With PBEsol on r2SCAN+rVV10 geometries, we obtain for a free-standing (111) film of 5 cation layers cut from non-polar orthorhombic (Pbcn) HfO2 (indexed on a 4.9 × 5.7 × 5.2 Å cell, with 4 H2O taken up on each face per 48 Å² cell) (remark: the same calculation in r2SCAN+rVV10 missed its lab check; the bare film is only metastable) a binding energy per adsorbed H2O relative to the pristine film (negative for favorable binding) of -1.343 eV. With one-shot HSE06 on r2SCAN+rVV10 orbitals and geometries, we obtain for a freestanding (101)-oriented ZrO2 thin film 8 cation layers thick, cut from the ferroelectric orthorhombic Pca2_1 phase (bulk P ∥ c, 1 HCl/face taken up in a 37 Å² cell, P+ and P− faces as cut) (remark: not checked against measurements; the film left that phase as it relaxed, and what it became depends on the search; the bare film is only metastable) a binding energy per adsorbed HCl relative to the pristine film (negative for favorable binding) of -2.851 eV. With HSE06 on r2SCAN+rVV10 geometries, we obtain for a freestanding (001)-oriented Hf0.5Zr0.5O2 thin film 6 cation layers thick, cut from the ferroelectric orthorhombic Pca2_1 phase (P ∥ c, alt. Hf/Zr planes, Cl⁻ ads. on (+) face, H⁺ ads. on (−) face, 1 each per 26 Å²) (remark: not checked against measurements; rough, as the bare film leaves this phase) a reaction energy ΔE per +/− charge pair deposited on the surfaces of the adsorbate-free slab, with HCl as reactant (negative if downhill) of -0.694 eV.